2H-AlN, nickel substituting for aluminum (Ni(Al)), charge -2, spin 1/2, about Cs symmetry, nucleus: N with 3 Al at 1.81 to 1.83 Å and 1 Ni at 2.07 Å, 2.07 Å from the atom with the most spin, mean of 2 alike | r2SCAN on HSE06 geometries (remark: in a test radical the isotropic part was over 25% off the all-electron value) | ¹⁴N Fermi contact hyperfine constant 3.04 MHz | dipolar hyperfine coupling T of ¹⁴N (A∥ = A_iso + 2T) 1.28 MHz
wurtzite GaN in P63mc, Zn on Ga's site next to interstitial F, charge -1, spin 1/2, about Cs symmetry, nucleus: N with 4 Ga at 1.94 to 1.96 Å, 2.76 Å from the atom with the most spin | PBEsol on HSE06 geometries | ¹⁴N Fermi contact hyperfine constant 12.1 MHz | dipolar hyperfine coupling T of ¹⁴N (A∥ = A_iso + 2T) 4.76 MHz | quadrupolar coupling constant CQ for nitrogen-14 0.12 MHz | integrated spin magnetization in the atom's Voronoi volume 0.091 electrons